Computed values

When CoNiPdPt (No. 119) is calculated with r²SCAN, the absolute value of the spin moment μ_S at the Co site (SOC included) is 2.24 μ_B, the absolute value of the spin moment μ_S at the Ni site (SOC included) is 0.95 μ_B, the absolute value of the spin moment μ_S at the Pd site (SOC included) is 0.34 μ_B, the absolute value of the spin moment μ_S at the Pt site (SOC included) is 0.45 μ_B and the net μ_spin (SOC) is 3.81 μB per formula unit.
When the 193Ir Mössbauer spectrum of VIr6Al5 (Immm) is calculated with r²SCAN, the site-averaged isomer shift δ_IS (rel. to Ir metal) is -0.35 mm/s.
We ran r²SCAN on CaCu2Al9 (No. 141) and found that its CIE 1976 lightness is 91, its colour parameter a* is 0.00, its CIELAB b* (+ yellow, − blue) is 2 and its metric chroma C*_ab is 2.
When RbBaYCl6 (No. 163) is calculated with r2SCAN+rVV10, the average QTAIM charge of Rb is 0.88 e, the average QTAIM charge of Ba is 1.63 e, the average QTAIM charge of Y is 2.19 e and the average QTAIM charge of Cl is -0.78 e.